Calculated properties

[r2SCAN] SrMgCoH6 in P4/nmm: solar absorptance of a flat surface = 70 %, T_vis (daylight, 200 nm thick film) = 3 %, −ε1/ε2 at 555 nm = 0.00, optical reflectivity at a wavelength of 555 nm = 13 %
[r2SCAN] rhombohedral CoHf2NbS6 in R-3, wavelength: 633, thickness: 10: solar absorptance of a flat surface = 65 %, T_vis (daylight, 10 nm thick film) = 47 %, mean absorption cross section per unit volume of a small sphere in water at wavelengths from 400 to 700 nm = 13.0 μm² per μm³, mean absorption cross section per unit volume of a small sphere in water at wavelengths from 700 to 1350 nm = 5.9 μm² per μm³, imaginary part of the interband dielectric function averaged over 800–2500 nm = 11.2
[r2SCAN] Ta2WFe in Fm-3m: solar absorptance of a flat surface = 38 %, T_vis (daylight, 10 nm thick film) = 11 %, −ε1/ε2 at 633 nm = 0.00, optical reflectivity at a wavelength of 633 nm = 62 %, imaginary part of the interband dielectric function averaged over 800–2500 nm = 48.0, mean absorption cross section per unit volume of a small sphere in water at wavelengths from 700 to 1350 nm = 3.2 μm² per μm³
[r2SCAN] tetragonal Ba2Ti2Fe2As4O in I4/mmm: solar absorptance of a flat surface = 61 %, T_vis (daylight, 10 nm thick film) = 35 %, −ε1/ε2 at 633 nm = 0.00, optical reflectivity at a wavelength of 633 nm = 40 %, a* − b* = -4.0
[r2SCAN] rhombohedral Hf4CN3 in R-3m: solar absorptance of a flat surface = 50 %, T_vis (daylight, 10 nm thick film) = 44 %, −ε1/ε2 at 532 nm = 0.00, optical reflectivity at a wavelength of 532 nm = 38 %